DFT results

Calculations on the (111) surface of Y2MgTe4 [Fd-3m] with r²SCAN yield a surface formation energy of 0.53 J/m2.
With r²SCAN, we obtain for F3 Mg1 Na1 [Pnma, orthorhombic] a magnetic moment of 0.00 μ_B/atom.